DFT results

## Zr3NbC2N2 (P-6m2), (11-20) surface, 7.9 Å film
hybrid DFT (HSE06) results
calculated energy gap: 0.0 eV

## ScAgGa (P-6m2), neutral Ag-on-Ga antisite, 36-atom cell, from the pure elements
PET-OMAD-S (machine-learned potential) results
formation energy: 1.1 eV

## Ba3NiN2O (P4/mmm), P substituting for O, 1 in 4
hybrid DFT (HSE06) results
calculated max. energy gap near EF: 1.302 eV
calculated E_LUMO − E_HOMO: 0.000 eV
total spin moment per cell: 7 μ_B
maximum site-projected spin moment: 1.211 μ_B

## MgNi2IrO6 (R3), neutral Ni-on-Ir antisite, 40-atom cell
r2SCAN+rVV10 results
remark: doubtful
total spin moment per cell: 5 μ_B
maximum site-projected spin moment: 1.357 μ_B